DFT results

At the PBE0-D3(BJ) level, the gas-phase reaction InH2(NEt2) → InH(NEt2) + H shows an In-L bond length in the reactant (L = leaving ligand, bound through H) of 1.719 Å, a summed Wiberg-Mayer bond order to the departing ligand of 0.93, a reciprocal of the compliance constant of the bond that breaks of 191 N/m, a Σq_Bader over the atoms of the leaving ligand, reactant state of -0.36 e and an electronic dissociation energy to unrelaxed fragments of 305 kJ/mol.
At the PBE0-D3(BJ) level, the gas-phase reaction InHCl2 → InCl2 + H shows an In-L bond length in the reactant (L = leaving ligand, bound through H) of 1.695 Å, a summed Wiberg-Mayer bond order to the departing ligand of 0.89, a reciprocal of the compliance constant of the bond that breaks of 211 N/m, a Σq_Bader over the atoms of the leaving ligand, reactant state of -0.27 e and an electronic dissociation energy to unrelaxed fragments of 283 kJ/mol.
According to PBE0-D3(BJ), the gas-phase reaction InH2(NMe2) → InH(NMe2) + H has an In-L bond length in the reactant (L = leaving ligand, bound through H) of 1.713 Å, a summed Wiberg-Mayer bond order to the departing ligand of 0.93, a reciprocal of the compliance constant of the bond that breaks of 195 N/m, a Σq_Bader over the atoms of the leaving ligand, reactant state of -0.35 e and an electronic dissociation energy to unrelaxed fragments of 305 kJ/mol.
According to PBE0-D3(BJ), the gas-phase reaction InHMe2 → InMe2 + H has an In-L bond length in the reactant (L = leaving ligand, bound through H) of 1.738 Å, a summed Wiberg-Mayer bond order to the departing ligand of 0.90, a reciprocal of the compliance constant of the bond that breaks of 178 N/m, a Σq_Bader over the atoms of the leaving ligand, reactant state of -0.39 e and an electronic dissociation energy to unrelaxed fragments of 299 kJ/mol.